K2FeO6I (#225) | AM05+U (remark: not the ground state) | max. atomic spin moment m_s: 4.224 Bohr magnetons
post-perovskite NaCoF3 | r²SCAN+rVV10 | max. atomic spin moment m_s: 2.680 Bohr magnetons [expt.: NaCoF3 (Pnma): ordered moment 3.4 μB (for Co, 4.2 K)]
MgMnAu2, (110) film, about 9 Å thick, with Zn for the outermost Mg | GGA-PBEsol | max. atomic spin moment m_s: 4.157 Bohr magnetons
NiSiO3 (#15) | SOGGA11 | max. atomic spin moment m_s: 1.649 Bohr magnetons
Rb4RhO5 (#79) | GGA-PBEsol | max. atomic spin moment m_s: 1.168 Bohr magnetons
haydeeite (MgH6Cu3O6Cl2) | r²SCAN | max. atomic spin moment m_s: 0.700 Bohr magnetons
σ-Ni2P2O7 (P21/c) | BEEF-vdW (remark: not the ground state) | max. atomic spin moment m_s: 1.650 Bohr magnetons
FrMnF3 (#221) | GGA-PBEsol | max. atomic spin moment m_s: 4.357 Bohr magnetons
UPAs (100) surface (#129), 3.8 Å film | r²SCAN | max. atomic spin moment m_s: 0.008 Bohr magnetons
Ta2TiO6 (001) surface (#136), 8.9 Å film | GGA-PBEsol | max. atomic spin moment m_s: 0.000 Bohr magnetons
K2FeNiCl6 (#5) | M06-SX | max. atomic spin moment m_s: 3.641 Bohr magnetons
α-Ga2O3, Nb_{Ga}, 1 in 16 | r²SCAN (remark: doubtful) | max. atomic spin moment m_s: 1.088 Bohr magnetons
Mg5MnS6 (#12) | PBEsol+U | max. atomic spin moment m_s: 4.558 Bohr magnetons
ZnN2H4Te (#4), neutral Vac_{H} (site 4 of 4), 32-atom cell | LDA (remark: doubtful: differences from other cells or methods may come from unequal k-meshes, smearings or other settings) | max. atomic spin moment m_s: 0.586 Bohr magnetons
CoAl2TeO8 (#65) | HSE | max. atomic spin moment m_s: 0.818 Bohr magnetons
Mo2RhCo5 (#38) | GGA-PBEsol | max. atomic spin moment m_s: 0.484 Bohr magnetons
TaMnFeSn (110) surface (#216), 8.6 Å film | GGA-PBEsol | max. atomic spin moment m_s: 2.841 Bohr magnetons
RuCoPbO6 (11-20) surface (#149), 5.0 Å film | GGA-PBEsol | max. atomic spin moment m_s: 1.750 Bohr magnetons
VGeO4 (#109) | LDA+U | max. atomic spin moment m_s: 1.021 Bohr magnetons
Ti6WO12 (#148) | r²SCAN+D3(BJ) | max. atomic spin moment m_s: 1.156 Bohr magnetons
AgP2VS6, 2D slab | r²SCAN+D3(BJ)-ATM (remark: not the ground state) | max. atomic spin moment m_s: 1.853 Bohr magnetons
Ga6Al15Si2P19 (#1), far pair | LDA | max. atomic spin moment m_s: 0.000 Bohr magnetons
Na5MoNO4 (Cmcm), C substituting for N, 1 in 4 | HSE (remark: doubtful: differences from other cells or methods may come from unequal k-meshes, smearings or other settings) | max. atomic spin moment m_s: 0.378 Bohr magnetons
Rh5Co7 (#156), Ag_{Rh} (site 4 of 5), 20% Ag | HISS | max. atomic spin moment m_s: 2.315 Bohr magnetons
K2TlFeO4 (I-4) | rSCAN (remark: not the ground state) | max. atomic spin moment m_s: 3.900 Bohr magnetons
CsK2CoO2 (#139) | mBEEF | max. atomic spin moment m_s: 1.796 Bohr magnetons
AgNCO (#11), Cr_{Ag}, 1 in 8 | r²SCAN+rVV10 (remark: doubtful) | max. atomic spin moment m_s: 3.631 Bohr magnetons
CrF5 (Pbcm) | LDA | max. atomic spin moment m_s: 1.006 Bohr magnetons
AgTl2CrCl6 (#12) | LDA | max. atomic spin moment m_s: 3.124 Bohr magnetons
TiVCl6 (#12) | r²SCAN+rVV10 | max. atomic spin moment m_s: 2.237 Bohr magnetons
LiThNSe (#166), Cd_{Li}, 1 in 8 | EV93 | max. atomic spin moment m_s: 0.076 Bohr magnetons
Zr3Co2Au (P4/mmm) | GGA-PBEsol | max. atomic spin moment m_s: 0.000 Bohr magnetons | spin polarization near E_F: 7.64 %